DFT results

Compound	Symmetry	Case	Functional	Remark	Result
β-trisilicon tetranitride	-	Ge substituting for N, N site surrounded by 3 Si atoms averaging 1.73 Å away, m_tot(q = +1) = 0 μB, m_tot(q = 0) = 1 μB	DD-r2SCAN	one charge is never the lowest (negative U)	(+/0) charge transition level above the VBM 3.93 eV; donor ionization energy (+/0) 3.02 eV
hexagonal La2O3	P-3m1	Se on O's site, on the 1a site with 6 La + 6 O neighbours at a mean 2.94 Å	DD-RSH-CAM	not converged with the cell's size; r2SCAN misplaces the host's 4f levels; the host's gap may be too wide	acceptor ionization energy (0/-) 5.63 eV; (0/-) charge transition level below the CBM 0.65 eV
interstitial Ca in 42% H a-SiC:H	-	averaged over the lowest-energy site in each cell	r²SCAN	not checked against measurements; the glass is a bond-switching model; a charge between them is left out, as it didn't stay on the guest	(2+/0) charge transition level above the VBM 1.00 eV
monoclinic ordered Hf₀.₅Zr₀.₅O₂	P2₁, #4	interstitial P atom, atomically ordered alloy	HSE	a lower state may be missing; the guest may have taken a host atom's site; the host's gap may be too narrow; this method missed its lab check	(-/3-) charge transition level above the VBM 4.02 eV; (-/3-) charge transition level below the CBM 1.72 eV
α-quartz silicon(IV) oxide	-	Au substituting for Si, net magnetization 1 μB (q = 0), 0 μB (q = -1)	r²SCAN	this method missed its lab check	acceptor ionization energy (0/-) 1.67 eV; (0/-) charge transition level below the CBM 4.94 eV
B3 aluminum monophosphide	-	interstitial Si atom	DD-RSH-CAM	a lower state may be missing; a charge may not be stable; this method missed its lab check	(2+/+) charge transition level above the VBM 1.53 eV; (2+/+) charge transition level below the CBM 0.96 eV; (+/0) charge transition level above the VBM 1.64 eV; donor ionization energy (+/0) 0.85 eV
C on Se's site in free-standing monolayer 1T-ZrSe2	-	-	rev-vdW-DF2	depends on the cell's size; one charge is never the lowest in HSE06 (negative U); such values missed their lab check	acceptor ionization energy (0/-) 0.16 eV; (0/-) charge transition level below the CBM 0.30 eV; (0/-1) transition level referenced to vacuum -5.60 eV
4H-carborundum	-	As substituting for Si next to F substituting for C, lowest-energy configuration for each charge state	HSE	not checked against measurements	(+/0) charge transition level above the VBM 2.49 eV; shift per unit pressure of the (+1/0) defect level measured from the valence band edge, E_T − E_V 0 meV/GPa; rate of change with pressure of E_C − E_T for the (+1/0) level 2 meV/GPa
wurtzite GaN	P63mc	In on Ga's site next to a vacancy of N, net spin 1 μB at charge +2 and 0 μB at charge +1	HISS	this method missed its lab check	(2+/+) charge transition level above the VBM 0.49 eV; (2+/+) charge transition level below the CBM 3.57 eV
cubic yttrium sesquioxide	-	Si substituting for O	DD-RSH-CAM	the host's gap may be too wide	(5+/4+) charge transition level above the VBM 3.63 eV; (5+/4+) charge transition level below the CBM 3.45 eV; (4+/3+) charge transition level above the VBM 4.38 eV; (4+/3+) charge transition level below the CBM 2.70 eV; (0/2-) charge transition level above the VBM 5.94 eV; (0/2-) charge transition level below the CBM 1.14 eV
an extra Cu atom in amorphous SiOCN with 11% H	-	mean over cells' lowest sites	HSE06 on r2SCAN geometries	not checked against measurements; the glass is a bond-switching model	(2+/+) charge transition level above the VBM 0.18 eV; (+/-) charge transition level above the VBM 3.13 eV
interstitial Ga in fluorinated silica glass (SiOF) containing 7% F	-	averaged over the lowest-energy site in each cell	HSE06 on r2SCAN geometries	not checked against measurements; the glass is a bond-switching model	(3+/+) charge transition level above the VBM 0.74 eV; (+/0) charge transition level above the VBM 5.90 eV
an extra Cu atom in amorphous GeSe2	-	mean over cells' lowest sites	PBEsol on r2SCAN geometries	not checked against measurements; a learned potential made the glass; the guest binds to a flaw of the glass in some cells; a charge between them is left out, as it didn't stay on the guest	(+/-) charge transition level above the VBM 0.46 eV
ferroelectric lithium metatantalate	-	interstitial Al atom	HSE	a lower state may be missing; a less sure level; may be too deep; the host's gap is unsure; the guest may have taken a host atom's site; this method missed its lab check	(3+/2+) charge transition level above the VBM 5.10 eV; (3+/2+) charge transition level below the CBM 0.39 eV
diamond cubic Si	Fd-3m	Ge on Si's site next to interstitial H, net spin 1 μB at charge 0 and 0 μB at charge -1, in a metastable form at charge 0	DD-r2SCAN	one charge is never the lowest (negative U)	acceptor ionization energy (0/-) 0.44 eV; (0/-) charge transition level below the CBM 0.71 eV
2H-molybdenum(IV) selenide	P6₃/mmc, #194	Br substituting for Se	DD-RSH-CAM	a charge may not be stable; this method missed its lab check	acceptor ionization energy (0/-) 1.31 eV; (0/-) charge transition level below the CBM 0.08 eV
wurtzite BeO	P63mc	interstitial Li	DD-RSH-CAM	a lower state may be missing; the host's gap may be too wide; this method missed its lab check	(+/0) charge transition level above the VBM 10.04 eV; donor ionization energy (+/0) 1.63 eV
CuAu-I Ga₀.₅Al₀.₅As	-	Rh substituting for Ga, atomically ordered alloy	r2SCAN with HSE06 band edges	less sure for a partly filled d or f shell	(+/0) charge transition level above the VBM 0.56 eV; donor ionization energy (+/0) 1.29 eV; acceptor ionization energy (0/-) 0.93 eV; (0/-) charge transition level below the CBM 0.92 eV
diamond-cubic Ge	Fd-3m	Mo on Ge's site, net spin 2 μB at charge 0 and 1 μB at charge -1	HSE	the spin is unsure	acceptor ionization energy (0/-) 0.72 eV; (0/-) charge transition level below the CBM 0.07 eV
O on an outer site of S in free-standing monolayer TiS3	-	-	rev-vdW-DF2	an unsure charge correction; such values missed their lab check	(0/2-) charge transition level above the VBM 0.96 eV; (0/2-) charge transition level below the CBM -0.66 eV; (0/-2) transition level referenced to vacuum -4.62 eV
β-Ga2O3	C2/m	interstitial Ga, in its lowest form at each charge	DD-r2SCAN	not checked against measurements	(3+/+) charge transition level above the VBM 4.39 eV; shift per unit pressure of the (+3/+1) defect level measured from the valence band edge, E_T − E_V 8 meV/GPa; rate of change with pressure of E_C − E_T for the (+3/+1) level 36 meV/GPa
rhombohedral yttrium oxide fluoride	-	interstitial B atom	r2SCAN with HSE06 band edges	a lower state may be missing; a charge may not be stable; the host's gap may be too narrow	acceptor ionization energy (0/-) 5.02 eV; (0/-) charge transition level below the CBM 1.62 eV; (-/2-) charge transition level above the VBM 5.18 eV; (-/2-) charge transition level below the CBM 1.45 eV
monoclinic hafnium(IV) oxide	P2₁/c, #14	As substituting for Hf, net magnetization 1 μB (q = -4), 0 μB (q = -5)	r²SCAN	it has rearranged away from the named sites; one charge is never the lowest (negative U); this method missed its lab check	(4-/5-) charge transition level above the VBM 3.83 eV; (4-/5-) charge transition level below the CBM 0.76 eV
orthorhombic zirconium(IV) oxide (ZrO₂)	Pca2₁, #29	Rh substituting for Zr	r2SCAN with HSE06 band edges	less sure for a partly filled d or f shell; a charge may not be stable; the carriers may be the host's own; the host's gap may be too narrow	(3+/2+) charge transition level above the VBM 0.14 eV; (3+/2+) charge transition level below the CBM 5.36 eV
an extra Al atom in fluorosilicate glass (SiOF) with 7% F	-	mean over cells' lowest sites	r2SCAN+rVV10 on r2SCAN geometries	not checked against measurements; the glass is a bond-switching model	(3+/+) charge transition level above the VBM 1.77 eV; (+/0) charge transition level above the VBM 3.97 eV
In_Mo in free-standing monolayer 2H-MoS₂	-	-	dielectric-dependent range-separated hybrid r2SCAN	such values missed their lab check	(+/0) charge transition level above the VBM 0.45 eV; donor ionization energy (+/0) 2.30 eV; (+1/0) transition level referenced to vacuum -6.21 eV; acceptor ionization energy (0/-) 1.64 eV; (0/-) charge transition level below the CBM 1.11 eV; (0/-1) transition level referenced to vacuum -5.02 eV
freestanding GaS monolayer with two adjacent S vacancies in the same S plane	-	-	r2SCAN+rVV10+SOC	such values missed their lab check	(2+/+) charge transition level above the VBM -0.30 eV; (2+/+) charge transition level below the CBM 3.10 eV; (+2/+1) transition level referenced to vacuum -6.79 eV; (+/0) charge transition level above the VBM 0.31 eV; donor ionization energy (+/0) 2.49 eV; (+1/0) transition level referenced to vacuum -6.18 eV
alpha-aluminum(III) oxide	R3̄c, #167	Rh substituting for Al, net magnetization 1 μB (q = -3), 0 μB (q = -4)	DD-r2SCAN	one charge is never the lowest (negative U); an unsure charge correction	(3-/4-) charge transition level above the VBM 8.74 eV; (3-/4-) charge transition level below the CBM 1.41 eV
MgO	Fm-3m	interstitial B	r2SCAN with HSE06 band edges	a lower state may be missing; an unsure finite-size correction; the host's gap may be too narrow	(3+/0) charge transition level above the VBM 4.48 eV; (3+/0) charge transition level below the CBM 2.06 eV
zinc-blende InAs	F-43m	Zr on In's site	HSE06 + a hydrogenic model with r2SCAN's band mass	spin-orbit coupling matters here, and is left out; less sure for a partly filled d or f shell; this method missed its lab check	(+/0) charge transition level above the VBM 0.43 eV; donor ionization energy (+/0) 0.00 eV
interstitial ruthenium impurity in amorphous hydrogenated silicon-rich nitride (SiN:H, 13% H)	-	averaged over the lowest-energy site in each cell	PBEsol on r2SCAN geometries	not checked against measurements; the glass is a bond-switching model	(2+/+) charge transition level above the VBM 0.05 eV; (+/0) charge transition level above the VBM 0.26 eV; acceptor ionization energy (0/-) 1.97 eV
fluorite calcium difluoride	-	interstitial W atom	G0W0 from r2SCAN + r2SCAN relaxation energies	a lower state may be missing; spin-orbit coupling matters here, and is left out; less sure for a partly filled d or f shell; the host's gap may be too narrow; not converged with the cell's size; not checked against measurements	(+/0) charge transition level above the VBM 9.04 eV